First-principles data

## a-InGaZnO<sub>4</sub> cooled at a rate of 3 × 10¹² K/s, O atom (bonded to 2 Ga and 1 Zn; 3.57 Å from the defect) at an O vacancy (charge 0; the missing O was bonded to 1 In, 1 Ga and 1 Zn; nearest metals Ga at 1.5 Å, Zn at 1.8 Å, In at 1.8 Å, In at 3.4 Å and Zn at 3.4 Å)
HSE06 on r2SCAN geometries results
remark: such values missed their lab check; a learned potential made the glass
quadrupole coupling C_Q of ¹⁷O: 4.66 MHz